Q: What does r²SCAN ΔSCF on r²SCAN+rVV10 geometries give for a surface O atom (bonded to H and 2 Al; accepting an H bond from O, donating an H bond to Cl; 2.5 Å below the adsorbate-free surface's top heavy atom) beside intact adsorbed TaCl5 on amorphous Al₂O₃ surface at a coverage of 7.2 OH per nm² (surface coverage 0.90 nm⁻²) (remark: its lab check passed, but had no case like this; one small patch, and a learned potential made the glass; the surface is metastable, as it has a lower form; a bond of the surface opens)?
A: The O 1s core-electron binding energy (CEBE) from the adsorbate-free substrate's vacuum level on a scale anchored to one measured line is 538.01 eV, the XPS chemical shift of O 1s from the substrate component is 1.98 eV, the initial-state term of ΔEB(O 1s) relative to the substrate line is 1.71 eV and the final-state contribution to the O 1s core-level shift relative to the substrate peak is 0.27 eV.

Q: What does r²SCAN+rVV10 give for a wurtzite-phase AlN(0001) film with top and bottom MoSi₂(110) electrodes shorted together (8 cation planes thick, tetragonal MoSi2 strained to fit the film, abrupt single-domain model, polarized from bottom to top, with one N moved from the film's outermost layer into the electrode at the bottom interface, one per 75 Å², neutral cell, planes counted from the interface that the polarization points away from) (remark: not checked against measurements; an electrode reconstructed)?
A: The layer-projected DOS at the Fermi energy, cation layer 7 is 0.0066 per eV per cation and the layer-projected DOS at the Fermi energy, cation layer 8 is 0.021 per eV per cation.

Q: What does PBEsol on r²SCAN+rVV10 geometries give for Sr₂HfO₄ (Ruddlesden-Popper) ((001) film, in-plane strain εxx = εyy = -2%, space group Pbca, ideal RP cell frame with a ≤ b) (remark: this method missed its lab check)?
A: The optical relative permittivity parallel to a is 4.10, the ε∞ (E ∥ b) is 4.10 and the ε∞ along c is 4.12.

Task: estimate the r2SCAN meta-GGA result for Cl substituting for Si at the coincidence interface of tetragonal WSi₂(110) with N-terminated TiN(111) (A = 0.71 nm² per solute, coincidence lattice of 4:9 surface meshes, azimuthal rotation 0.2°, TiN strained by 1.2% and 0.4%) (remark: not checked against measurements; an idealized interface, with no sites tried inside the TiN).
Answer: ΔEFS of a substitutional solute, bulk WSi₂ site to WSi₂ fracture surface (negative if bound) -6.95 eV

Task: estimate the GGA-PBEsol result for an isolated [100] nanowire with a diameter of 0.44 nm, made of Pt (space group Fm3̄m, #225) (4 atoms/cell).
Answer: maximum atomic magnetic moment 0.45 μ_B and summed site magnetic moments Σm_i per 4-atom cell 1.80 μ_B

Q: What does optB88-vdW//rev-vdW-DF2 give for the reaction Ni(dmap)2* + H* → Ni(dmap)* + Hdmap* on Ni-terminated δ-Ni2Si(100) (axes b < a < c) (Hdmap: 1-dimethylamino-2-propanol, dmap: 1-dimethylamino-2-propoxide) (remark: this method puts whole depositions too far uphill)?
A: The energy change of the surface reaction, each species adsorbed on its own is -1.38 eV.

Task: estimate the r²SCAN+rVV10 result for the reaction N-H* + SiMe3(OMe) → N-SiMe3* + MeOH (SiMe3(OMe) = methoxytrimethylsilane) on a-Si₃N₄ with 4.3 NH₂/nm² and 4.3 NH/nm² (in-plane cell area 1.16 nm²) (remark: this method missed its lab check on barriers; a higher saddle may lie on the way; its edge-sharing tetrahedra may be unusually reactive; one patch of a glass that a learned potential made; the slab has a lower form).
Answer: activation barrier from the adsorbed state 1.42 eV and energy of the transition state with respect to the separated reactants 0.70 eV

Q: What does PBE0-D3(BJ)/SMD//B3LYP-D4 give for the Ge–Si bond oxidation reaction between Ge(SiH₃)(OH)₂-SiH₃ (cluster representation of SiGe) and the aqueous H₂O₂/HCl system (3 extra explicit H2O, preassociated etchant at 1 mol/L, multistep oxidation) (remark: this method missed its lab check; ωB97M-V's barriers for Ge and SiGe are far above those from measured etch rates)?
A: The activation free energy at 25 °C (largest rise from the reactants or any earlier minimum) is 84.1 kJ mol⁻¹ and the log10 of the pseudo-first-order Eyring rate constant per bond in s⁻¹ at 25 °C and 1 mol/L preassociated etchant is -1.9.

Q: What does PBE0-D3(BJ)//ωB97X-D3(BJ) give for the gas-phase EI fragmentation pathway W(CO)(NO) + e⁻ → [W(NO)]⁺ + CO + 2e⁻ (remark: not checked against measurements; a ground state's spin is unsure)?
A: The thermodynamic threshold (T = 0 K) is 9.84 eV.

Q: What does a collision-limit estimate on CCSD(T)//PBE0-D3(BJ) give for the gas-phase reaction [WF5]2 → 2 WF5 (remark: not checked against measurements; a ground state's spin is unsure)?
A: The log₁₀ of the upper-bound high-pressure-limit rate coefficient in s⁻¹ at 200 °C is 3.2, the log₁₀ of the upper-bound high-pressure-limit rate coefficient in s⁻¹ at 300 °C is 6.2 and the log₁₀ of the upper-bound high-pressure-limit rate coefficient in s⁻¹ at 400 °C is 8.2.

Q: What does r²SCAN+rVV10 give for monoclinic P21/c ZrO₂ with 6.25% cation-site In doping and 1.56% of O sites vacant for charge compensation (Zr₃₀In₂O₆₃ SQS supercell, one configuration, matched to the polar phase's (001) plane at +2% biaxial strain, own lowest-energy orientation)?
A: The CN_eff(In) is 6.0, the average bond distance of In to its bonded neighbors is 2.169 Å, the CN_eff(Zr) is 6.6, the average bond distance of Zr to its bonded neighbors is 2.138 Å, the CN_eff(O) is 3.4 and the average bond distance of O to its bonded neighbors is 2.141 Å.

Task: estimate the PBEsol ΔSCF on r²SCAN+rVV10 geometries result for a C atom (in C2H6Al; bonded to 3 H and Al) of reacted AlMe3 (split into C2H6Al (on Hf and O) and CH3 (on Hf)) on bare monoclinic HfO2(001) (coverage 0.95 per nm²) (remark: its lab check passed, but had no case like this; the surface is metastable, as it has a lower form; other products may be lower).
Answer: C 1s core-electron binding energy (CEBE) from the adsorbate-free substrate's vacuum level on a scale anchored to one measured line 289.06 eV